Simulation summary

Within transition-state theory on optB88-vdW//r2SCAN+rVV10, the reaction Zr(NMe2)4 → C8H23N4Zr* + H* (by C-H scission; Zr(NMe2)4 = tetrakis(dimethylamido)zirconium) at a full inhibitor layer of acetylacetone (enol) (bound by Hacac → C5H7O2* + ½ H2; 2.7 per nm²) on bare W(110) (1.48 nm² cell, gas at 10 Pa) (remark: not checked against measurements; a product has no bond to the surface, and might desorb; an unconfirmed saddle; with estimated vibrations) is found to have a log10 of the reverse rate constant in s⁻¹ (250 °C) of 5.4.